rocksalt lithium chloride, P = 4.5 GPa by GLLB-SC (remark: doubtful) -> hole effective mass (harmonic mean over directions) 1.151 m0
ordered Sn0.25Si0.75C [Amm2, No. 38], uniaxially strained by +0.8% along [100] by HSE06@PBE -> calculated band gap 1.8 eV
lithium silver germanide (Li2AgGe) [Fm-3m, No. 225] by GGA-PBEsol -> formation energy from the elements -0.2 eV atom⁻¹
matlockite-type CaFI by PET-MAD-S 1.6 (machine-learned potential) -> Hill shear modulus 19.65 GPa, polycrystalline Young's modulus (Hill) 49.52 GPa, elastic constant C11 83.53 GPa, elastic constant C12 12.84 GPa, elastic constant C13 19.28 GPa, elastic constant C33 47.74 GPa
Cd3SeTe2 [I-4m2], +1.6% biaxial strain in the (001) plane, other dimensions held by PBE0@PBE (remark: doubtful: the k-mesh, or the interpolation on it, may be too coarse) -> calculated band gap 1.9 eV
iron monoselenide [P6_3/mmc, No. 194] by SCAN -> mean density of states in a window of roughly ±0.2 eV centred on E_F 0.814 states/eV per atom, Fermi velocity averaged over the Fermi surface 3.735 10⁵ m/s, degree of spin polarisation around E_F -39.51 %, largest on-site spin moment 2.545 μB
ordered YSc0.5In0.5N2 [P2/m, No. 10] by GGA-PBE -> hole effective mass (harmonic mean over directions) 0.417 m0
Pb4Zr2Sb2O13 [Imm2, No. 44], P = 6 GPa by PET-MAD-S 1.6 (machine-learned potential) -> cell volume per atom 14 A^3/atom